DFT results

Calculations on the reaction [C2H3O2]* + Mo(NMe2)4 → NMe2* + [C2H3O2]Mo(NMe2)3 (Mo(NMe2)4 = tetrakis(dimethylamido)molybdenum) at a full inhibitor layer of acetic acid (bound by AcOH + OH* → C2H3O2* + H2O; 3.4 per nm²), less one molecule per cell, on amorphous SiO2 with 4.1×10¹⁴ OH/cm² (in-plane cell area 1.45 nm²) with rev-vdW-DF2//r²SCAN+rVV10 (remark: not checked against measurements; from a constrained structure, not a true saddle; one patch of a glass that a learned potential made; the slab has a lower form) yield a transition-state energy (relative to the separated reactants) of 0.18 eV and an activation barrier (from the adsorbed state) of 0.79 eV.